Relaxed structures from a DFT study of a free-standing 0.71 nm thick (111) film of Ag (Fm-3m); 3 atomic layers, with 6.9 Cl atoms/nm² adsorbed in an ordered layer on the top face

They can include metastable forms, forms that only their symmetry keeps from distorting, and reference structures, such as a clean host or a free molecule. Many lattices were held, and may come from another functional.

A film (6 Ag and 1 Cl atoms), relaxed in PBEsol:
7
Lattice="4.3541 2.5138 0 -1.4514 2.5138 0 0 0 19.7" pbc="T T F"
Ag 0.013 1.687 7.536
Ag 2.916 1.693 7.54
Ag 0.004 3.351 9.837
Ag 2.906 3.357 9.835
Ag 1.446 2.502 12.127
Ag 2.897 5.021 12.095
Cl 0.01 0.034 14.481

A film (6 Ag and 1 Cl atoms), relaxed in PBEsol:
7
Lattice="4.3541 2.5138 0 -1.4514 2.5138 0 0 0 19.7" pbc="T T F"
Ag -0.012 1.715 7.528
Ag 2.886 1.711 7.498
Ag 1.441 0.885 9.811
Ag 2.883 3.392 9.825
Ag 4.299 2.543 12.085
Ag 1.453 2.581 12.12
Cl 1.235 0.839 14.054

A film (6 Ag and 1 Cl atoms), relaxed in PBEsol:
7
Lattice="4.3541 2.5138 0 -1.4514 2.5138 0 0 0 19.7" pbc="T T F"
Ag 0.067 1.76 7.56
Ag 2.963 1.756 7.572
Ag 1.523 0.924 9.895
Ag 2.969 3.435 9.85
Ag 0.098 0.102 12.121
Ag 1.478 2.574 12.196
Cl 3.148 1.862 14.095

A film (6 Ag and 1 Cl atoms), relaxed in r2SCAN:
7
Lattice="4.3541 2.5138 0 -1.4514 2.5138 0 0 0 19.7" pbc="T T F"
Ag 0.064 1.757 7.49
Ag 2.964 1.756 7.509
Ag 2.971 3.436 9.842
Ag 1.523 0.924 9.887
Ag 0.101 0.103 12.16
Ag 1.479 2.575 12.234
Cl 3.146 1.861 14.167
